Simulation summary

CHGNet 0.3.0 (machine-learned potential) gives FeHfBa2O6 in Fm-3m (remark: without LO-TO splitting) a highest optical phonon frequency at Γ of 624 cm⁻¹.
r2SCAN meta-GGA gives GaSc5N6 in C2/m ((001) plane strained biaxially by +2%) a directional harmonic mean hole mass ⟨1/m_h*⟩⁻¹ of 0.423 mₑ, an E_strained − E_unstrained of 12.96 meV per atom and an average in-plane stress (σ_xx + σ_yy)/2 (tensile > 0) of 9.306 GPa.
r2SCAN meta-GGA predicts that IrTa in Pm-3m has a ΔE_f of -0.30 eV/atom.
BEEF-vdW gives Pb2Cd2SSe3 in Cm a directional harmonic mean hole mass ⟨1/m_h*⟩⁻¹ of 0.485 mₑ.
MS-B86bl predicts that HfTaSe3Te in Pm has an electronic density of states near the Fermi level (within about 0.4 eV) of 0.425 states/eV per atom.
r2SCAN meta-GGA predicts that Cr5MgS8 in F-43m (remark: doubtful: it includes the strain energy of another functional's geometry) has a ΔE_f of -1.12 eV/atom.
GGA-PBEsol gives antiperovskite Sc3InN in Pm-3m an electronic density of states near the Fermi level (within about 0.2 eV) of 0.461 states/eV per atom.
HSEsol predicts that Al6MoNb in P4/mmm (uniaxial [001] strain of -4.5%, laterally clamped) has a calculated electronic band gap of 0.00 eV.
r2SCAN meta-GGA gives Cu3SrBa2As3 in R32 (uniaxially strained by +0.5% along [11-20]) an average lateral strain of -0.109 %.
OFR2 gives MgAg2SnS4 in P-42m an effective mass of electrons of 0.16 mₑ.
HSEsol predicts that Pd4Pt3Co in C2/m has a calculated electronic band gap of 0.00 eV.
r2SCAN+rVV10 predicts that As4S3 in R-3m (remark: doubtful: the gap is so narrow that the bands may be crossed or inverted) has a calculated electronic band gap of 0.05 eV.
DFT-LDA gives MgHg4Se4Te in Imm2 (remark: doubtful: it includes the strain energy of another functional's geometry) a ΔE_f of -0.32 eV/atom.
r2SCAN meta-GGA predicts that Cd4SnTe5 in R3m has a volume per atom of 37.2 Å³ per atom.
HSE06 hybrid DFT gives InN in P63/mmc (remark: doubtful: it includes the strain energy of another functional's geometry) a total-energy difference E − E_R3m of 386.3 meV per atom.
HSE12s gives Ni2CaSb2 in I4/mmm a calculated electronic band gap of 0.00 eV.